Calculated properties

DFT-r2SCAN predicts that Ba$_3$Ti$_2$SnO$_9$ (space group Cmmm, No. 65) (ε_[100] = -1.2%, uniaxial) (remark: doubtful) has a hole conductivity effective mass (directional harmonic mean) of 1.201 m_0. mBJ predicts that w-BN (space group P6$_3$mc, No. 186) ((0001) biaxial strain, ε$_∥$ = +1.5%, ε$_⊥$ = 0) has a hole conductivity effective mass (directional harmonic mean) of 0.723 m_0. DFT-PBEsol gives ordered Cd$_{0.5}$Zn$_{0.5}$Te (space group Pmm2, No. 25) (+1.5% biaxial strain parallel to (001)) a hole conductivity effective mass (directional harmonic mean) of 0.150 m_0. DFT-PBEsol gives Zn$_7$SSe$_6$ (space group Imm2, No. 44) a hole conductivity effective mass (directional harmonic mean) of 0.243 m_0.